Computed values

substitutional Ti at the Si site near the interface between SiO<sub>2</sub> and the polar faces of 4H-SiC, SiO<sub>2</sub> on carbon-face (000-1) 4H-SiC, site in the SiC 1.3 Å away from interface 2, with 4 nearest-neighbour C; DFT-HSE06 (remark: one site in one model; includes a wider rearrangement of the stack; not converged with the cell's size; its depth differs with its charge); effective U for charge state -2: 1.96 eV